Ti4AlC2S in P-6m2, no. 187 was studied in DFT-PBEsol, where its C33 equals 309.5 GPa, its C44 equals 139.5 GPa, its Voigt-Reuss-Hill Poisson ratio ν_VRH equals 0.181, its isotropic aggregate VP equals 8.761 km/s, its vt (polycrystal) equals 5.466 km/s and its elastic Debye temperature θD equals 765.0 K. A neutral ruthenium vacancy (next to 3 Ga and 5 Ti) in Ti2Ru3Ga in P-3m1, no. 164 (supercell size: 36 atoms, reference: pure elements) was studied in DFT-HSE06 (remark: doubtful: it includes the strain energy of another functional's geometry), where its defect formation energy equals 2.96 eV. The (11-20) surface of Sc2SbS in R3m (5.6 Å film) was studied in DFT-r2SCAN, where its vacuum work function equals 3.85 eV. Within MACE-MPA-0 (machine-learned potential), PtNiRu2 in P4mm, no. 99 is found to have a bulk elastic modulus of 229 GPa. Within DFT (LDA), Te substituting for As (3-fold site) in As4Se3 in R-3m (1 in 16) is found to have a calculated energy gap between occupied and unoccupied states of 0.000 eV. Within DFT-HSE06, a (101)-oriented surface of V4WRu in P4/mmm, no. 123 (t_film = 11.3 Å) (remark: doubtful: it includes the strain energy of another functional's geometry) is found to have a surface energy of 3.27 J m-2. Within DFT-PBEsol, a (010)-oriented surface of Cr2Ag2SbS6 in C2/m, no. 12 (t_film = 10.7 Å) is found to have a total magnetic moment per atom of 0.45 Bohr magnetons per atom. A (101)-oriented slab of BaCaAsF (film thickness ~8 Å, plane indexed on the ordered lattice, Zn replacing the outermost Ca atoms) was studied in EV93, where its electron affinity (EA) equals 2.49 eV.